## Pd5Se(010) in C2/m, no. 12, t_film = 6.5 Å
r2SCAN+D3(BJ) results
surface energy: 1.51 J/m²

## Al3PAsSb in C2221
r2SCAN meta-GGA results
lattice constant a: 5.788 Å
lattice constant b: 17.23 Å
lattice constant c: 5.777 Å

## YGa6Al in P4/mmm, no. 123, neutral interstitial carbon (C_i), 64-atom cell, μi = μi(pure element)
DFT-LDA results
remark: doubtful: it includes the strain energy of another functional's geometry
formation energy: 1.73 eV

## sodium calcium pyrophosphate in P-1, no. 2, neutral sodium vacancy (V_Na) (4-fold site), supercell of 48 atoms
HISS results
theoretical widest gap near the Fermi level: 7.345 eV
theoretical gap between filled and empty levels: 0.023 eV
net spin moment of the cell: 1 μB
largest spin moment on one atom: 0.233 μB

## Co2ZnSn4 in R-3m, no. 166
MACE-MPA-0 (machine-learned potential) results
shear modulus (Hill average): 38.83 GPa
Young's modulus (Hill average): 100.6 GPa
elastic constant C11: 132.9 GPa
elastic constant C12: 53.79 GPa
elastic constant C13: 53.29 GPa
elastic constant C33: 150.7 GPa

## IrCo2Cu2Al5(010) in C2/m, no. 12, t_film = 6.0 Å
SevenNet-0 (machine-learned potential) results
surface energy: 1.49 J/m²

## Zn2Cr3GaSe8 in R-3m, no. 166, neutral gallium self-interstitial (Ga_i), 28-atom cell, μi = μi(pure element)
MACE-MPA-0 (machine-learned potential) results
remark: not the ground state
formation energy: 0.96 eV

## SrLaTeSe(11-20) in R3m, no. 160, t_film = 6.6 Å
r2SCAN meta-GGA results
mean distance to the nearest neighbour: 3.070 Å
distance between the film's outermost nuclei: 4.832 Å
shortest distance between two atoms: 2.987 Å